r2SCAN+rVV10 predicts that the 121Sb Mössbauer parameters of EuOs4Sb12 (Im-3) has a δ_IS (Sb, rel. to InSb) of 0.10 mm/s, a Sb quadrupole coupling constant of 8.84 mm/s, an antimony electric field gradient (V_zz) of -20.2 ×10²¹ V/m² and an EFG asymmetry (Sb) of 0.44.
r²SCAN predicts that Ba3ZnGa2 (Cmmm) has a reflectivity for light of wavelength 450 nm of 65 %, a reflectivity for light of wavelength 550 nm of 66 %, a reflectivity for light of wavelength 633 nm of 67 % and a reflectivity for light of wavelength 650 nm of 66 %.